lone Ag adatom on otherwise adsorbate-free α-Al2O3(0001)
functional: r²SCAN+rVV10
d_TS(ad–O), shortest, lowest-barrier hop: 2.47 angstrom
transition-state height above the clean surface's topmost atom, for the lowest-barrier hop: 1.93 angstrom
q_Bader at the saddle point of the easiest hop: 0.03 e
size of the adatom's Hirshfeld spin moment at the activated state of the easiest hop: 0.68 μ_B

Zn (isolated adatom) on ZrO2 (monoclinic, bare (-111) face)
functional: r²SCAN+rVV10
shortest distance to an O atom at the most stable adsorption site: 2.10 angstrom
vertical distance above the outermost atom of the clean surface, at the minimum-energy site: 1.09 angstrom
Bader charge at the lowest-energy site: 0.10 e
adatom local spin magnetic moment, magnitude, by Hirshfeld analysis at the energetically most favourable site: 0.00 μ_B

a single Pt adatom on Pt(111) with a quarter monolayer of O
functional: r²SCAN+rVV10
remark: the adatom is metastable, as it's lower once it enters or rearranges the surface; the program warned about an electronic state; the added element's arrangement is assumed
shortest distance to an O atom at the most stable adsorption site: 1.89 angstrom
vertical distance above the outermost atom of the clean surface, at the minimum-energy site: 0.73 angstrom
Bader charge at the lowest-energy site: 0.38 e
adatom local spin magnetic moment, magnitude, by Hirshfeld analysis at the energetically most favourable site: 0.00 μ_B

single ruthenium adatom on the (111) surface of copper with quarter-monolayer oxygen coverage
functional: r²SCAN+rVV10
remark: the adatom is metastable, as it's lower once it enters or rearranges the surface; the added element's arrangement is assumed
shortest distance to an O atom at the most stable adsorption site: 1.81 angstrom
vertical distance above the outermost atom of the clean surface, at the minimum-energy site: 0.73 angstrom
Bader charge at the lowest-energy site: 1.41 e
adatom local spin magnetic moment, magnitude, by Hirshfeld analysis at the energetically most favourable site: 1.05 μ_B